Simulation summary

Within r²SCAN+rVV10, an unsupported 6-cation-layer (001) slab cleaved from ferroelectric o-ZrO2 (Pca21) (polar axis c, 1×2 cell, with 2 × (OH⁻ added on the positive face and H⁺ added on the negative face), doped with 1 N for O and 1 F for O per 53 Å² cell, dopants in the middle layers) (remark: not checked against measurements) is found to have a distance between the closest pair of F and N atoms of 3.34 Å and an average change in bond vectors far from the dopants of 0.03 Å.